Calculated properties

Formula  Space group  Theory  Atomic volume [Å^3/atom]
gamma′-Ni3Al  Pm-3m  DFT (r2SCAN)  11
TiV2Si6  C222, #21  r2SCAN+D3(BJ)-ATM  13